Calculated properties

Within r2SCAN+rVV10, the reaction Ga-O + CH3OH → Ga-OCH3 + H-O of one molecule with one Ga-O bond in InGaZnO4 in the amorphous state (at one 1.86 Å bond picked as typical, with the attacked Ga bonded to 5 O, and the leaving O to 2 Ga, 1 In and 1 Zn at angles of 91°, 100° and 158° to the bond, in the product) (remark: a learned potential made the glass; other bonds change too; the attacked bond doesn't fully break) is found to have an internuclear distance r between the attacked gallium and the leaving oxygen of 2.11 Å, a separation between the Ga under attack and the incoming molecule's O of 1.96 Å, an internuclear distance r from the transferred H to the O of the attacking molecule of 3.30 Å and an interatomic distance between the departing O and the migrating H of 0.97 Å.